Calculated properties

Formula	Symmetry	System	Functional	Remark	low-frequency dielectric constant	measured
ScGa2AlN4	Pmm2	-	DFT (r2SCAN)	-	10.4	-
NaPbSeCl	R3m	-	DFT (PBEsol)	-	15.0	-
RbInSbH	P3m1	-	DFT (r2SCAN)	doubtful	11.2	-
LuInSi2O7	C2	-	DFT (PBEsol)	-	9.0	-
Ca3AsBrCl2	P4/mmm	-	DFT (PBEsol)	-	11.5	-
KInW2O8	P-3m1	-	DFT (PBEsol)	-	6.9	-
CaMgSi2N4	I-4	-	DFT (PBEsol)	-	12.3	-
Al4CO4	Cmc21	-2% [010] uniaxial strain	r2SCAN+D3(BJ)-ATM	-	5.9	-
K3AuSeS	R3c	-	r2SCAN+D3(BJ)	-	6.1	-
KTlSSe	I212121	-	DFT (PBEsol)	doubtful	15.0	-
MgZn3SeS2Te	Amm2	-	DFT (PBEsol)	doubtful	9.5	-
ordered Rb0.8K0.2H	R-3m	at the lattice parameters of Cs4KH5	DFT (r2SCAN)	-	10.7	-
KY2NbO6	C2/m	-	DFT (PBEsol)	-	14.9	-
Na2YCuI5Br	P1	-	DFT (PBEsol)	-	7.2	-
Ca2SnO4	Pnma	-	DFT (r2SCAN)	-	8.6	-
CsMgAgS2	Cmme	-	DFT (PBEsol)	-	9.9	-
RbMgAgTe2	I-4m2	-1% [001] uniaxial strain	DFT (PBEsol)	-	11.3	-
Sr2ZrSnO6	C2/m	-	DFT (r2SCAN)	-	22.8	-
Bi3SbIn4O12	Pm	-	DFT (PBEsol)	-	72.1	-
SnGe3RuP4	P1	-	DFT (PBEsol)	doubtful	23.6	-
K2S2O5	P21/m	-	DFT (r2SCAN)	-	5.6	-
Pb3O4	Pbam	+4.5% [010] uniaxial strain	DFT (PBEsol)	-	29.2	unstrained Pb3O4 (P42/mbc): static permittivity 17.8 (at 400 MHz)
RbPtO6Cl	P312	-	DFT (r2SCAN)	-	8.3	-
Cs2TiBr5I	I4mm	under biaxial strain of -1% in the (110) plane	DFT (r2SCAN)	-	7.4	-